Simulation summary

We ran r²SCAN on Ir incorporated on the Mg sublattice in orthorhombic ordered Mg<sub>0.5</sub>Zn<sub>0.5</sub>O (Pmc2<sub>1</sub>) (chemically ordered alloy) (remark: the spin is unsure) and found that its μ_Ir in the PAW sphere at defect charge state q = 0 is 2.04 μB.